DFT results

Calculations on a (0001)-oriented surface of Sr3Pd2 (space group P63/mmc, no. 194) with r²SCAN yield an ionisation energy of 2.3 eV.

Calculations on a (010)-oriented surface of Sr2RuTaO6 (space group P21/c, no. 14) with r²SCAN yield an ionisation energy of 4.4 eV.

Calculations on a (010)-oriented surface of barium hexathiohypodiphosphate (space group P-1, no. 2) with r2SCAN+rVV10 yield an ionisation energy of 5.7 eV.

Calculations on a (110)-oriented surface of Cs2PdTe2 (space group C2/m, no. 12) with r²SCAN yield an ionisation energy of 3.2 eV.

Calculations on a (100)-oriented surface of RaAg2GeS4 (space group I222, no. 23) with r2SCAN+rVV10 yield an ionisation energy of 5.1 eV.

Calculations on a (001)-oriented surface of β′-molybdenum trioxide (space group P21/c, no. 14) with r2SCAN+U yield an ionisation energy of 8.0 eV. As measured, MoO3 (Pnma) has an ionisation energy of 9.5 eV.

With r²SCAN, we obtain for a (011)-oriented surface of LiY2CuSe4 (space group P21/c, no. 14) an ionisation energy of 4.8 eV.

Calculations on a (001)-oriented surface of TlVMoO6 (space group P-1, no. 2) with PBEsol yield an ionisation energy of 6.0 eV.

Calculations on the (100) surface of Ag2CdSiTe2Se2 (space group C2) with r2SCAN+rVV10 yield an ionisation energy of 5.0 eV.

Calculations on a (11-20)-oriented surface of magnesium sulfite (space group R-3, no. 148) with r²SCAN yield an ionisation energy of 6.6 eV.

Calculations on a (11-20)-oriented surface of CuBe3AlO5 (space group P63mc, no. 186) with PBEsol yield an ionisation energy of 4.6 eV.

Calculations on the (151) surface of Sc8WN10 (space group C2/m) with r²SCAN yield an ionisation energy of 4.0 eV.

With r²SCAN, we obtain for a (10-11)-oriented surface of Hf2(CN2)N2 (space group P-3m1, no. 164) an ionisation energy of 5.7 eV.

Calculations on the (010) surface of ZnBeGeSiN4 (space group Pc) with r²SCAN yield an ionisation energy of 5.7 eV.

With r²SCAN, we obtain for the (101) surface of TaBO4 (space group I41/amd) an ionisation energy of 7.5 eV.

With r2SCAN+rVV10, we obtain for the (001) surface of ZnPtSe2 (space group P42/mmc) an ionisation energy of 5.1 eV.

With r²SCAN, we obtain for a (111)-oriented surface of Sn3GeO8 (space group P21/c, no. 14) an ionisation energy of 7.9 eV.

Calculations on a (01-12)-oriented surface of YAuS2 (space group R-3m, no. 166) with r²SCAN yield an ionisation energy of 5.9 eV.

With r²SCAN, we obtain for the (101) surface of NaAlSi2C3 (space group P42/mmc) an ionisation energy of 1.7 eV.

Calculations on the (110) surface of Bi2MoO6 (space group Aea2) with r²SCAN yield an ionisation energy of 6.3 eV.

Calculations on a (0001)-oriented surface of GaTe3 (space group P-3m1, no. 164) with r2SCAN+D4 yield an ionisation energy of 4.5 eV.

With r2SCAN+rVV10, we obtain for a (10-10)-oriented surface of PmCd2F7 (space group P63/mmc, no. 194) (remark: 4f levels left out) an ionisation energy of 8.4 eV.

With r²SCAN, we obtain for a (10-10)-oriented surface of MgSc2Ga2O7 (space group P63mc, no. 186) an ionisation energy of 5.7 eV.

Calculations on a (11-20)-oriented surface of Be4Se3S (space group P3m1, no. 156) with r²SCAN yield an ionisation energy of 6.3 eV.

With r2SCAN+rVV10, we obtain for a (0001)-oriented surface of tin disulfide (space group R-3m, no. 166) an ionisation energy of 7.0 eV. In the lab, SnS2 (P-3m1) shows an ionisation energy of 6.44 eV (single crystal, 300 K, slight surface contamination, possible band bending, XPS).

With r²SCAN, we obtain for a (110)-oriented surface of Ga2SbP (space group I-42d, no. 122) an ionisation energy of 5.1 eV.

With r2SCAN+rVV10, we obtain for a (0001)-oriented surface of SnV2I6 (space group P-3m1, no. 164) an ionisation energy of 5.3 eV.

Calculations on a (010)-oriented surface of GaAlSe3 (space group Cmc21, no. 36) with r2SCAN+rVV10 yield an ionisation energy of 6.4 eV.

With r2SCAN+rVV10, we obtain for the (0001) surface of KLa2SbTe2 (space group P-3m1) an ionisation energy of 2.1 eV.

With r²SCAN, we obtain for a (100)-oriented surface of tristrontium silicate (space group P4/ncc, no. 130) an ionisation energy of 3.6 eV.

Calculations on a (100)-oriented surface of thallium metavanadate (space group Pbcm, no. 57) with r²SCAN yield an ionisation energy of 6.4 eV.

With r²SCAN, we obtain for a (010)-oriented surface of CaLaScHfO6 (space group Pc, no. 7) an ionisation energy of 6.3 eV.